Calculated properties

crystal; symmetry; system; theory; remark; result
MgO; Fm-3m; As migration by the interstitial mechanism, path: the lowest for long-range travel, charge -1; r²SCAN; not checked against measurements; "migration barrier 1.06 eV; migration volume (positive if pressure raises the barrier) 3.7 Å³; slope of the migration barrier with tensile biaxial strain in the (001) plane (minimum over orientations) -166 meV/%; slope of the migration barrier with tensile biaxial strain in the (001) plane (maximum over orientations) 2 meV/%; slope of the migration barrier with tensile strain under uniaxial stress along [110] (minimum over orientations) -167 meV/%; slope of the migration barrier with tensile strain under uniaxial stress along [110] (maximum over orientations) 9 meV/%"
amorphous Si3N4 with 4.3 NH2 and 4.3 NH per nm²; -; reaction N-H* + PH2(tBu) → N-PH(tBu)* + H2 (PH2(tBu) = (tert-butyl)phosphine), 1.16 nm² cell; r²SCAN+rVV10; "not checked against measurements; its edge-sharing tetrahedra may be unusually reactive; one patch of a glass that a learned potential made; the slab has a lower form"; "reaction energy (from the separated reactants to the adsorbed products) -0.12 eV; reaction energy (from the separated reactants to the separated products) -0.03 eV; desorption energy of the gaseous product 0.08 eV"
MoSi2 (molybdenum disilicide); -; step edge parallel to [1-11] between (110) terraces, C11b structure, unreconstructed, one layer high, from the vicinal (2 1 -1) surface with terraces 5.9 Å wide, third lowest-energy edge termination in PBEsol at midway chemical potentials, whose least coordinated atom is Mo with 5 neighbours, with 1 fewer Si atom per period than the crystal and its terraces would have; r²SCAN+rVV10 on rescaled PBEsol geometries; this method missed its lab check; "step formation energy per period (chemical potentials midway between the pure elements' limits) 1604 meV; step formation energy per length (chemical potentials midway between the pure elements' limits) 355.3 meV/Å; step formation energy per period (Mo-rich, at pure Mo's chemical potential) 1237 meV; step formation energy per period (Si-rich, at pure Si's chemical potential) 1971 meV"
clean TiN(100); -; "reaction [C6H6N]* + Ru(dmbd)(CO)3 → [C6H6N]Ru(dmbd)(CO)2* + CO (Ru(dmbd)(CO)3 = tricarbonyl(2,3-dimethylbutadiene)ruthenium) at a full inhibitor layer of aniline (bound by aniline → C6H6N* + ½ H2; 4.5 per nm²), surface cell area 1.78 nm², p = 10 Pa"; transition-state theory on rev-vdW-DF2//r²SCAN+rVV10; "not checked against measurements; from a constrained structure, not a true saddle; its electronic state is in doubt; with estimated vibrations"; log10 of the rate constant of the reaction from the adsorbed state in s⁻¹ (250 °C) -37.2
GaSb (gallium antimonide); No. 216; 1/6[11-2](111) slip, glide-set plane, compressed 3% along the slip-plane normal, with the work term of that constant normal stress included in the energy; LDA on r²SCAN geometries; not checked against measurements; "unstable stacking fault energy (relaxed only along the normal) 1238 mJ/m²; fault energy after the whole slip (relaxed only along the normal) 61.0 mJ/m²"
SiGe (F-43m) with Sn on 6.25% of the Ge sites (1.5×10²¹ cm⁻³); -; ordered alloy, periodic array of neutral dopants, at the undoped r2SCAN lattice, no spin-orbit coupling; TASK on r²SCAN geometries; not checked against measurements; dopant scattering potential for electrons (rms matrix element times cell volume, between states 1.13 Å⁻¹ apart and 0.07 eV from the band edge) 23 eV Å³
a free-standing (100) film of 6 cation layers cut from polar orthorhombic (Pca21) Hf0.5Zr0.5O2; -; polar axis c, Hf and Zr in alternate planes, in-plane lattice relaxed, with areas as cut, bare, faces named by its polarization as cut; LDA on r²SCAN+rVV10 geometries; "not checked against measurements; the film left that phase as it relaxed, and what it became depends on the search"; "excess energy per surface area (mean of both faces, relative to the crystal) 1.351 J/m²; energy relative to the bulk monoclinic (P21/c) phase 401.8 meV per cation; vacuum level at the polarization's positive face minus that at its negative face 0.00 eV"
amorphous oxide of Ga and Zn in the atomic ratio 1:1; -; "O atom (bonded to 1 Ga and 3 Zn; 3.55 Å from the defect) at an O vacancy holding two H (charge +2; as one H on metal and a hydroxyl; the missing O was bonded to 2 Ga and 1 Zn; nearest metals Ga at 1.7 Å, Ga at 2.1 Å, Zn at 2.2 Å, Zn at 3.3 Å and Zn at 3.5 Å)"; r²SCAN; "such values missed their lab check; a learned potential made the glass; the sign means little, as η is near 1"; "quadrupole coupling C_Q of ¹⁷O 3.18 MHz; field-gradient asymmetry η 0.90"
the reactant complex of the gas-phase ligand exchange NbI5 + AlH3 → NbHI4 + AlH2I; -; singlet; ωB97X-D3(BJ); -; "entropy at 298 K and 1 bar relative to the separated reactants -129.8 J/(mol K); total Hirshfeld charge on the first reactant's atoms 0.33 e"
monoclinic zirconium dioxide; No. 14; nearest-neighbor O_i–O_i pair, charge +2, atom: O with 2 O at 1.46 to 1.50 Å and 2 Zr at 2.31 to 2.55 Å, part of the defect; PBEsol ΔSCF on r²SCAN geometries; "such values missed their lab check; less sure, as charge may have moved towards the hole"; core-level O 1s binding-energy shift (relative to the mean over O's sites in the perfect crystal) 5.06 eV
non-crystalline InGaZnO4 formed by cooling at 270 kelvin per picosecond; -; "Ga atom (bonded to 4 O; to 5 O without the defect; 3.19 Å from the defect) at interstitial H (charge -1; as H on metal; nearest metals Zn at 1.7 Å, In at 1.8 Å, Zn at 2.9 Å, Ga at 3.2 Å and In at 3.4 Å)"; r²SCAN; "not checked against measurements; a learned potential made the glass; usually not the lowest form at this charge; includes a lasting rearrangement of the glass; without the cell's charged background, about 0.2 eV higher per unit of positive charge; with the core hole its sign may differ"; "initial-state Ga 1s binding-energy shift (relative to its element's mean in the defect-free film) 0.15 eV; initial-state Ga 1s binding-energy shift (relative to the same atom without the defect) 0.30 eV"
the reaction Ti(CH3)(Cp)* → Ti(Cp)* + CH3* on Si-terminated C54-TiSi2(111); -; -; harmonic transition-state theory on r²SCAN+rVV10//rev-vdW-DF2; the same calculation in rev-vdW-DF2 missed its lab check on barriers; "log10 of the forward rate constant in s⁻¹ (200 °C) 11.3; log10 of the forward rate constant in s⁻¹ (300 °C) 11.6; log10 of the forward rate constant in s⁻¹ (400 °C) 11.8; log10 of the backward rate constant in s⁻¹ (300 °C, per site at unit coverages) 0.7"